formula & space group & case & method & electron affinity (EA) [eV] \\
\hline
CuCr2O6 & No. 2 & (010) surface, top layer half a layer of Cu, then O, from the bulk band edges & DFT-r2SCAN & 5.99 \\